Compound & Symmetry & System & Theory & Average outward displacement of the defect's nearest neighbors [angstrom] & Maximum host-atom displacement [angstrom] \\
\hline
Cs2PdH2 & Pnnm & neutral V(H) defect, cell size N_atoms = 30 & r2SCAN & -0.107 & 0.143 \\